Computed values

formula; space group; case; method; remark; result
zinc-blende indium monophosphide; -; (P_In–P_In) defect complex, ground-state structure at each charge state q; DFT-HSE06; -; "formation energy relative to the unstrained crystal at -1.5% hydrostatic volume strain, defect charge 0 -173 meV; formation energy relative to the unstrained crystal at +1.5% hydrostatic volume strain, defect charge 0 151 meV; formation energy relative to the unstrained crystal at -2% biaxial strain in the (001) plane, most stable orientation, defect charge 0 -382 meV; formation energy relative to the unstrained crystal at +2% biaxial strain in the (001) plane, most stable orientation, defect charge 0 14 meV; strain-induced shift in formation energy for the lowest-energy defect orientation, uniaxial stress along [110], -1% strain, q = 0 -134 meV; strain-induced shift in formation energy for the lowest-energy defect orientation, uniaxial stress along [110], +1% strain, q = 0 -48 meV"
wurtzite aluminium nitride; -; (Li_Al–Mg_Al) defect complex, ground-state structure at each charge state q; DFT-HSE06; "the pair may not be bound; not checked against measurements"; "formation enthalpy change ΔHf of the defect (q = -2, EF = E_VBM) at -1.5% hydrostatic volumetric strain 170 meV; formation enthalpy change ΔHf of the defect (q = -2, EF = E_VBM) at +1.5% hydrostatic volumetric strain -180 meV; strain-induced shift in formation energy under -2% in-plane biaxial strain on (001), q = -2, EF = E_VBM 850 meV; strain-induced shift in formation energy under +2% in-plane biaxial strain on (001), q = -2, EF = E_VBM -940 meV; strain-induced shift in formation energy for the lowest-energy defect orientation, uniaxial stress along [100], -1% strain, q = -2, EF = E_VBM 162 meV; strain-induced shift in formation energy for the lowest-energy defect orientation, uniaxial stress along [100], +1% strain, q = -2, EF = E_VBM -171 meV"
α-Al2O3; R-3c; C on O's site next to Y on Al's site, in its lowest form at each charge; DFT-HSE06; "the supercell may bias an open shell's anisotropy; not checked against measurements"; "formation enthalpy change ΔHf of the defect (q = -1, EF = E_VBM) at -1.5% hydrostatic volumetric strain 490 meV; formation enthalpy change ΔHf of the defect (q = -1, EF = E_VBM) at +1.5% hydrostatic volumetric strain -481 meV; strain-induced shift in formation energy under -2% in-plane biaxial strain on (001), q = -1, EF = E_VBM 1145 meV; strain-induced shift in formation energy under +2% in-plane biaxial strain on (001), q = -1, EF = E_VBM -1317 meV; strain-induced shift in formation energy for the lowest-energy defect orientation, uniaxial stress along [100], -1% strain, q = -1, EF = E_VBM 182 meV; strain-induced shift in formation energy for the lowest-energy defect orientation, uniaxial stress along [100], +1% strain, q = -1, EF = E_VBM -250 meV"
monoclinic hafnium(IV) oxide; P21/c, No. 14; (In_Hf–v_O) defect complex, ground-state structure at each charge state q; DFT-HSE06; not checked against measurements; "formation enthalpy change ΔHf of the defect (q = -1, EF = E_VBM) at -1.5% hydrostatic volumetric strain 23 meV; formation enthalpy change ΔHf of the defect (q = -1, EF = E_VBM) at +1.5% hydrostatic volumetric strain -23 meV; strain-induced shift in formation energy under -2% in-plane biaxial strain on (001), q = -1, EF = E_VBM 35 meV; strain-induced shift in formation energy under +2% in-plane biaxial strain on (001), q = -1, EF = E_VBM -61 meV; change in defect formation energy at -1% strain under uniaxial stress along [100], charge state -1, Fermi level at the VBM 13 meV; change in defect formation energy at +1% strain under uniaxial stress along [100], charge state -1, Fermi level at the VBM -19 meV"
4H-carborundum; P63mc, No. 186; (Al_Si–Al_Si) defect complex, ground-state structure at each charge state q; DFT-HSE06; "the pair may not be bound; not checked against measurements"; "formation enthalpy change ΔHf of the defect (q = -2, EF = E_VBM) at -1.5% hydrostatic volumetric strain 170 meV; formation enthalpy change ΔHf of the defect (q = -2, EF = E_VBM) at +1.5% hydrostatic volumetric strain -169 meV; strain-induced shift in formation energy under -2% in-plane biaxial strain on (001), q = -2, EF = E_VBM 264 meV; strain-induced shift in formation energy under +2% in-plane biaxial strain on (001), q = -2, EF = E_VBM -617 meV; strain-induced shift in formation energy for the lowest-energy defect orientation, uniaxial stress along [100], -1% strain, q = -2, EF = E_VBM -54 meV; strain-induced shift in formation energy for the lowest-energy defect orientation, uniaxial stress along [100], +1% strain, q = -2, EF = E_VBM -161 meV"
ordered Hf0.5Zr0.5O2; Pc, No. 7; (Sc_Hf–W_Hf) defect complex, ordered phase of the alloy, minimum-energy defect configuration at each q; DFT-HSE06; "the supercell may bias an open shell's anisotropy; not checked against measurements"; "formation energy relative to the unstrained crystal at -1.5% hydrostatic volume strain, defect charge 0 -87 meV; formation energy relative to the unstrained crystal at +1.5% hydrostatic volume strain, defect charge 0 74 meV; ΔE_form (-2% biaxial strain, (001) plane, q = 0) -199 meV; change in defect formation energy at -1% strain under uniaxial stress along [100], charge state 0 -28 meV; change in defect formation energy at +1% strain under uniaxial stress along [100], charge state 0 18 meV"
alpha-gallium mononitride; -; (Fe_Ga–N_i) defect complex, ground-state structure at each charge state q; DFT-HSE06; not checked against measurements; "formation enthalpy change ΔHf of the defect (q = +1, EF = E_VBM) at -1.5% hydrostatic volumetric strain 225 meV; formation enthalpy change ΔHf of the defect (q = +1, EF = E_VBM) at +1.5% hydrostatic volumetric strain -221 meV; strain-induced shift in formation energy under -2% in-plane biaxial strain on (001), q = +1, EF = E_VBM 621 meV; strain-induced shift in formation energy under +2% in-plane biaxial strain on (001), q = +1, EF = E_VBM -482 meV; strain-induced shift in formation energy for the lowest-energy defect orientation, uniaxial stress along [100], -1% strain, q = +1, EF = E_VBM 83 meV; strain-induced shift in formation energy for the lowest-energy defect orientation, uniaxial stress along [100], +1% strain, q = +1, EF = E_VBM -98 meV"
β-gallium sesquioxide; C2/m, No. 12; Ir_Ga, ground-state structure at each charge state q; DFT-HSE06; "the supercell may bias an open shell's anisotropy; not checked against measurements"; "formation enthalpy change ΔHf of the defect (q = +2, EF = E_VBM) at -1.5% hydrostatic volumetric strain 55 meV; formation enthalpy change ΔHf of the defect (q = +2, EF = E_VBM) at +1.5% hydrostatic volumetric strain -55 meV; strain-induced shift in formation energy under -2% in-plane biaxial strain on (001), q = +2, EF = E_VBM 79 meV; strain-induced shift in formation energy under +2% in-plane biaxial strain on (001), q = +2, EF = E_VBM 88 meV; change in defect formation energy at -1% strain under uniaxial stress along [100], charge state +2, Fermi level at the VBM -18 meV; change in defect formation energy at +1% strain under uniaxial stress along [100], charge state +2, Fermi level at the VBM 20 meV"